Computed values

CsCl-type ScAg, (111)-oriented surface, terminated by a half-occupied layer of Ag, with Sc beneath by DFT (r2SCAN) => displacement of surface silver atoms away from the middle of the slab -0.36 Å